Si on Se's site in free-standing monolayer 1T-HfSe2 by r2SCAN+rVV10 (remark: not checked against measurements) => formation energy when neutral (from diamond-structure Si and solid Se) 4.73 eV
Ti/2H-WS2 (adatom on a free-standing monolayer, ε_xx = ε_yy = +2%) by HSE06 hybrid DFT (remark: not checked against measurements) => charge-neutral formation energy, hcp Ti reference 2.12 eV
substitutional phosphorus on the sulfur sublattice of an unsupported 2H-MoS2 monolayer at 4% tensile biaxial strain by r2SCAN+rVV10 (remark: not checked against measurements) => formation energy when neutral (from black P and α-S) 1.73 eV
Fe on Zr's site in free-standing monolayer 1T-ZrSe2 by HSE06 hybrid DFT (remark: depends on the cell's size; a hybrid suits the metal reservoir poorly; not checked against measurements) => formation energy when neutral (from bcc Fe and hcp Zr) 4.44 eV
Al adatom at the Se surface of suspended single-layer Janus 2H-WSSe by rev-vdW-DF2 (remark: not checked against measurements) => ΔH_f(q = 0) vs fcc Al 2.35 eV
S_Te defect in a free-standing 2H-WTe2 monolayer by HSE06 hybrid DFT (remark: a lower bound, as the guest's own compounds aren't counted; not checked against measurements) => neutral defect formation energy under W-rich conditions, with μ_S referenced to α-S -1.22 eV, neutral defect formation energy under Te-rich conditions, with μ_S referenced to α-S -1.03 eV
(CH)_Se substitutional defect in an isolated GaSe monolayer by rev-vdW-DF2 (remark: a lower bound, as the guest's own compounds aren't counted; not checked against measurements) => neutral formation energy, Ga-rich, with C from graphite and H from H2 gas 1.72 eV, neutral formation energy, Se-rich, with C from graphite and H from H2 gas 2.78 eV
Al on Sn's site in free-standing monolayer SnSe (puckered) by HSE06 hybrid DFT (remark: not checked against measurements) => E_f(q=0) relative to fcc Al and α-Sn -0.15 eV